First-principles data

r²SCAN gives the Y-Si pair (Y(Hf)–Si(Hf)) in monoclinic HfO2 in P21/c (net charge -1 e) a Bader charge on a single O atom at 2.8 Å from the defect centre, the higher of 2 distinct values there of -1.31 e, a q_Bader(O) for one atom 2.9 Å from the defect center of -1.30 e, a q_Bader(O) for one atom 3.1 Å from the defect center of -1.30 e, a q_Bader(O) for one atom 3.3 Å from the defect center of -1.37 e, a q_Bader(O) for one atom 3.5 Å from the defect center of -1.51 e and a q_Bader(O) for one atom 3.8 Å from the defect center of -1.36 e.

r²SCAN gives the O-B pair (O(N)–B(N)) in hexagonal BN (at the measured lattice, charge -1, atom: O with 3 B at 1.44 to 1.59 Å, part of the defect) a ground-state Bader charge of O of -1.63 e.

r²SCAN gives the Si-N pair (Si(Hf)–N(O)) in zircon-type HfSiO4 (charge +1, atom: O with 1 N at 1.52 Å, 1 Si at 1.70 Å and 1 Hf at 2.29 Å, 1.5 Å from the defect) a ground-state Bader charge of O of -1.07 e and a Bader charge difference Δq of O (defective minus pristine crystal) of 0.41 e.

r2SCAN on r2SCAN+rVV10 geometries gives a surface O atom (bonded to H and 2 Al, and to In of the adsorbate; 0.1 Å above the adsorbate-free surface's top heavy atom) beside the adsorbed product of the step O-H* + O-InMe2* → (O)2InMe* + CH4 (earlier: InMe3 binds at O-H and loses Me as CH4) on surface-hydroxylated (0001) α-Al2O3 (areal density of bridging OH = 15.3 nm⁻²) (adsorbate coverage of 0.73 per nm²) (remark: the product may have lower forms) a ground-state Bader charge of O of -1.44 e and a Bader charge of O with the core hole (hole charge included) of -0.89 e.

r²SCAN gives a Cd substitutional on Ti (Cd(Ti)) in antiferrodistortive SrTiO3 (net charge -2 e) a 6-atom average of the O net atomic charge (Bader) at 2.2 Å from the defect center of -1.26 e, a 8-atom average of the Sr net atomic charge (Bader) at 3.4 Å from the defect center of 1.62 e and a 6-atom average of the Ti net atomic charge (Bader) at 3.9 Å from the defect center of 2.27 e.

r²SCAN predicts that the N-Mg pair (N(O)–Mg(Al)) in rhombohedral LaAlO3 (net charge +2 e) has a q_Bader(O) for one atom 3.4 Å from the defect center of -1.56 e, a q_Bader(O) for one atom 3.6 Å from the defect center of -1.52 e, a q_Bader(O) for one atom 4.2 Å from the defect center of -1.58 e, a q_Bader(O) for one atom 4.7 Å from the defect center of -1.55 e and a q_Bader(O) for one atom 5.4 Å from the defect center of -1.55 e.

r2SCAN (VASP) predicts that O on P's site at the intrinsic stacking fault on (111) in AlP in F-43m (charge +1) has a Bader charge of O at the site nearest the fault plane of -1.7 e, a d_min(O–Al) at the site closest to the fault plane of 1.925 Å, a distance of the O atom from its nominal position when occupying the site nearest the fault plane of 0.55 Å, a Bader charge of O far from the fault of -1.7 e, a minimum O–Al distance far from the fault plane of 1.928 Å and an off-center displacement of O far from the fault of 0.52 Å.

r²SCAN predicts that the vacancy-B pair (V(Be)–B(Be)) in alpha-BeO (charge -1, atom: O with 1 B at 1.42 Å and 2 Be at 1.62 Å, 1.4 Å from the defect) has a ground-state Bader charge of O of -1.66 e and a Bader charge difference Δq of O (defective minus pristine crystal) of 0.06 e.

r2SCAN on r2SCAN+rVV10 geometries predicts that an O atom (bonded to C, and to Zn of the surface; accepting an H bond from O) of intact adsorbed hexafluoroacetylacetone (enol) on fluorinated hexagonal (wurtzite) ZnO(10-10) with a surface F density of 11.9 nm⁻² (adsorbate coverage of 0.75 per nm²) (remark: the surface is metastable, as it has a lower form; at best metastable, as a reacted form is lower; a bond of the surface opens) has a ground-state Bader charge of O of -1.20 e.

r²SCAN predicts that the W-Sc pair (W(Hf)–Sc(Hf)) in HfZrO4 in Pc (polar orthorhombic phase, alternating Hf/Zr (001) layers, charge state +1) has a q_Bader(O) for one atom 3.0 Å from the defect center of -1.32 e, a q_Bader(Zr) for one atom 3.0 Å from the defect center of 2.68 e, a q_Bader(O) for one atom 3.1 Å from the defect center of -1.25 e, a q_Bader(O) for one atom 3.7 Å from the defect center of -1.23 e, a q_Bader(O) for one atom 3.8 Å from the defect center of -1.33 e and a 2-atom average of the O net atomic charge (Bader) at 3.9 Å from the defect center of -1.31 e.

r2SCAN on r2SCAN+rVV10 geometries gives a surface O atom (bonded to 2 Ta; 1.9 Å below the adsorbate-free surface's top heavy atom) beside the adsorbed product of the step O-Ti(NMe2)3* + H2O → O-Ti(NMe2)2(OH)* + HNMe2 (earlier: Ti(NMe2)4 binds at O-H and loses NMe2 as HNMe2) on amorphous Ta2O5 surface at a coverage of 4.7 OH per nm² (adsorbate coverage of 0.79 per nm²) (remark: one small patch, and a learned potential made the glass; the surface is metastable, as it has a lower form; the product may have lower forms) a ground-state Bader charge of O of -1.18 e and a Bader charge of O with the core hole (hole charge included) of -0.73 e.

r2SCAN on r2SCAN+rVV10 geometries predicts that an O atom (bonded to H and C; donating an H bond to O) of intact adsorbed acetic acid on bare anatase TiO2(101) (coverage 0.86 per nm²) has a ground-state Bader charge of O of -1.24 e, a Bader charge of O with the core hole (hole charge included) of -0.73 e and a gain in QTAIM electron population of the adsorbate due to the core hole (exaggerates the charge transfer) of 0.18.

r²SCAN gives Au on Ga's site in β-Ga2O3 in C2/m (charge -2, on the Ga site with 6 O at 1.94 to 2.07 Å, atom: O with 2 Ga at 1.86 to 1.88 Å and 1 Au at 2.04 Å, 2.0 Å from the defect) a ground-state Bader charge of O of -1.17 e and a Bader charge difference Δq of O (defective minus pristine crystal) of 0.13 e.

r²SCAN predicts that the Al-Al pair (Al(Y)–Al(Y)) in bixbyite Y2O3 (0 charge state, on two yttrium sites, one coordinated by 6 O at 2.25 to 2.33 Å and the other by 6 O at 2.28 Å) has a Bader charge on a single O atom at 2.8 Å from the defect centre, the higher of 2 distinct values there of -1.52 e, a q_Bader(O) for one atom 3.4 Å from the defect center of -1.43 e, a q_Bader(O) for one atom 3.6 Å from the defect center of -1.53 e, a q_Bader(O) for one atom 3.7 Å from the defect center of -1.54 e, a q_Bader(O) for one atom 3.8 Å from the defect center of -1.56 e and a 2-atom average of the Y net atomic charge (Bader) at 4.3 Å from the defect center of 2.21 e.

r2SCAN on r2SCAN+rVV10 geometries predicts that a surface O atom (bonded to 4 Mg, and to N of the adsorbate; 0.6 Å above the adsorbate-free surface's top heavy atom) beside reacted NF3 (split into FN (on Mg and O) and 2 × F (on Mg)) on clean MgO(100) slab (adsorbate coverage of 0.71 per nm²) (remark: other products may be lower) has a ground-state Bader charge of O of -0.84 e.

r2SCAN on r2SCAN+rVV10 geometries predicts that a surface O atom (bonded to H, and to Si of the adsorbate; donating an H bond to O; 0.2 Å above the adsorbate-free surface's top heavy atom) beside reacted SiHCl3 (split into Cl3HOSi (with OH from the slab, with no bond to the surface) and H (on Ge)) on germanium (100) surface (2×1) whose dimers each carry one hydrogen atom and one OH group, with all the groups on the same side of the row (adsorbate coverage of 0.78 per nm²) (remark: other products may be lower) has a ground-state Bader charge of O of -1.53 e and a Bader charge of O with the core hole (hole charge included) of -0.91 e.

r2SCAN on r2SCAN+rVV10 geometries gives a surface O atom (bonded to Ga and In, and to Sn of the adsorbate; 0.4 Å below the adsorbate-free surface's top heavy atom) beside the adsorbed product of the step O-SnMe(NMe2)2* + H2O → O-SnMe(NMe2)(OH)* + HNMe2 (earlier: SnMe(NMe2)3 binds at O-H and loses NMe2 as HNMe2) on amorphous InGaZnO4 surface at a coverage of 6.9 OH per nm² (adsorbate coverage of 0.86 per nm²) (remark: one small patch, and a learned potential made the glass; the surface is metastable, as it has a lower form; the product may have lower forms) a ground-state Bader charge of O of -1.28 e and a Bader charge of O with the core hole (hole charge included) of -0.79 e.

r2SCAN on r2SCAN+rVV10 geometries gives a surface O atom (bonded to H and Si, and to B of the adsorbate; donating an H bond to O; level with the adsorbate-free surface's top heavy atom) beside intact adsorbed BMe3 on Si(100)-(2×1), with one OH and one H on each dimer, and every OH on the same side of the row (coverage 0.85 per nm²) (remark: the surface is metastable, as it has a lower form) a ground-state Bader charge of O of -1.50 e and a Bader charge of O with the core hole (hole charge included) of -0.92 e.

r²SCAN predicts that the H-Na pair (H(i)–Na(Cu)) in cuprite Cu2O (net charge +1 e) has a q_Bader(O) for one atom 1.5 Å from the defect center of -1.25 e, a q_Bader(O) for one atom 2.0 Å from the defect center of -1.13 e, a q_Bader(Cu) for one atom 2.7 Å from the defect center of 0.53 e, a q_Bader(Cu) for one atom 2.8 Å from the defect center of 0.55 e, a 2-atom average of the Cu net atomic charge (Bader) at 3.1 Å from the defect center of 0.54 e and a q_Bader(O) for one atom 3.1 Å from the defect center of -1.14 e.

r²SCAN predicts that the N-Ge pair (N(O)–Ge(La)) in A-La2O3 (q = +2, 4-fold coordinated O site, host O–La bond lengths 2.37–2.45 Å) has a q_Bader(O) for one atom 4.0 Å from the defect center of -1.36 e, a q_Bader(O) for one atom 4.2 Å from the defect center of -1.40 e, a q_Bader(La) for one atom 4.2 Å from the defect center of 2.12 e, a q_Bader(La) for one atom 4.8 Å from the defect center of 2.11 e and a q_Bader(La) for one atom 5.1 Å from the defect center of 2.12 e.

r2SCAN on r2SCAN+rVV10 geometries predicts that an O atom (bonded to N, and to Al of the surface) of intact adsorbed N2O on bare AlN(10-10) (coverage 1.08 per nm²) has a ground-state Bader charge of O of -0.91 e, a Bader charge of O with the core hole (hole charge included) of -0.52 e and a gain in QTAIM electron population of the adsorbate due to the core hole (exaggerates the charge transfer) of 0.33.

r²SCAN predicts that the vacancy-Mg pair (V(O)–Mg(Sc)) in cubic Sc2O3 in Ia-3 (charge +1, on the Sc site with 6 O at 2.08 to 2.16 Å, atom: O with 3 Sc at 2.06 to 2.14 Å and 1 Mg at 2.11 Å, 2.1 Å from the defect) has a ground-state Bader charge of O of -1.44 e and a Bader charge difference Δq of O (defective minus pristine crystal) of -0.06 e.

r²SCAN predicts that the Zr-Mg pair (Zr(Si)–Mg(Si)) in quartz (SiO2) in P3221 (charge -2, atom: O with 1 Zr at 1.84 Å and 1 Mg at 1.92 Å, 1.8 Å from the defect) has a ground-state Bader charge of O of -1.27 e and a Bader charge difference Δq of O (defective minus pristine crystal) of 0.35 e.

r²SCAN gives an O atom (bonded to 1 B at 1.35 Å, 1 Zr at 1.97 Å and 1 Ti at 2.13 Å; bonded to the added B; 1.7 Å into the monoclinic ZrO2(010) from the electrode's outer plane) at interstitial B (1.2 Å outside the electrode's outer plane) in a stack of TiN(001)/m-ZrO2(010)/TiN(001) (+5.5 O/nm²) (remark: one small model of the interface; includes a wider rearrangement of the stack) a ground-state Bader charge of O of -1.49 e and an increase in electron population on the core-hole atom from states within about 1 eV of the Fermi energy of 0.00.

r²SCAN gives N on O's site next to interstitial H in alpha-quartz GeO2 in P3121 (charge 0, atom: O with 2 Ge at 1.76 to 1.77 Å, 2.2 Å from the defect) a ground-state Bader charge of O of -1.27 e and a Bader charge difference Δq of O (defective minus pristine crystal) of -0.01 e.

r2SCAN on r2SCAN+rVV10 geometries gives a surface O atom (bonded to H and Zr, and to Zr of the adsorbate; 0.4 Å above the adsorbate-free surface's top heavy atom) beside intact adsorbed ZrCp(NMe2)3 on (-111)-oriented monoclinic ZrO2 after surface hydroxylation (4.5 × 10¹⁴ OH/cm² in bridging sites) (adsorbate coverage of 0.75 per nm²) (remark: partly dissociated, with a bond stretched by over 18%; a bond of the surface opens) a ground-state Bader charge of O of -1.33 e and a Bader charge of O with the core hole (hole charge included) of -0.98 e.

r2SCAN on r2SCAN+rVV10 geometries gives an O atom (bonded to C and Ti, and to Ta of the surface; one of 4 alike) of intact adsorbed Ti(OiPr)4 on clean cubic TaN(100) in a distorted geometry (adsorbate coverage of 0.65 per nm²) (remark: the thin slab distorts; the surface is metastable, as it has a lower form) a ground-state Bader charge of O of -1.24 e and an initial-state O 1s CLS range over like atoms (max − min) of 0.32 eV.

r2SCAN on r2SCAN+rVV10 geometries gives a surface O atom (bonded to 3 Mo, and to Zr of the adsorbate; 0.2 Å above the adsorbate-free surface's top heavy atom; one of 2 alike) beside reacted Zr(NEtMe)4 (split into C9H24N3Zr (on Mo and O) and C3H8N (on Mo)) on O-covered Mo(110) (0.50 ML, threefold sites, 2×1) (adsorbate coverage of 0.55 per nm²) (remark: other products may be lower) a ground-state Bader charge of O of -1.19 e, a Bader charge of O with the core hole (hole charge included) of -0.80 e and an initial-state O 1s CLS range over like atoms (max − min) of 0.07 eV.

r2SCAN on r2SCAN+rVV10 geometries gives an O atom (in C5H7O2; bonded to C, and to C of the surface) of reacted acetylacetone (enol) (split into C5H7O2 (on C) and H (on C)) on bare diamond(100), with symmetric dimers (2×1) (coverage 0.99 per nm²) (remark: other products may be lower) a ground-state Bader charge of O of -1.12 e, a Bader charge of O with the core hole (hole charge included) of -0.65 e and a gain in QTAIM electron population of the adsorbate due to the core hole (exaggerates the charge transfer) of 0.32.

r2SCAN on r2SCAN+rVV10 geometries gives a surface O atom (bonded to Si, and to W of the adsorbate; 0.1 Å below the adsorbate-free surface's top heavy atom) beside the adsorbed product of the step O-H* + WF6 → O-WF5* + HF on Si0.5Ge0.5(100), with OH on each dimer's Si and H on its Ge, on alternate sides of the row (coverage 0.82 per nm²) (remark: one random arrangement of the alloy; the product may have lower forms; less sure, as electrons probably drifted into a level that the hole pulls down) a Bader charge of O with the core hole (hole charge included) of -0.81 e.

r2SCAN on r2SCAN+rVV10 geometries predicts that an O atom (in a molecule with no bond to the surface; bonded to H and C; accepting an H bond from N, donating an H bond to N) of intact adsorbed BuOH on NH2- and NH-covered beta-phase Si3N4(0001) (6.0 and 6.0 per nm², respectively) (adsorbate coverage of 0.67 per nm²) has a ground-state Bader charge of O of -1.22 e, a Bader charge of O with the core hole (hole charge included) of -0.75 e and a gain in QTAIM electron population of the adsorbate due to the core hole (exaggerates the charge transfer) of 0.13.

r2SCAN on r2SCAN+rVV10 geometries predicts that an O atom (in HO2; bonded to O, and to 2 In of the surface) of reacted H2O2 (split into HO2 (on In) and H (on O)) on bare (111) slab of bixbyite-phase In2O3 (adsorbate coverage of 0.56 per nm²) (remark: other products may be lower) has a ground-state Bader charge of O of -0.61 e.